DFT results

TiZrCN (P4mm) by LDA → density of states within about 0.4 eV of the Fermi level 0.252 states/eV per atom
ordered Ga0.5Al0.5As0.5Sb0.5 (R3m) by PBEsol+D3(BJ) (remark: doubtful: it includes the strain energy of another functional's geometry) → energy of formation -0.12 eV per atom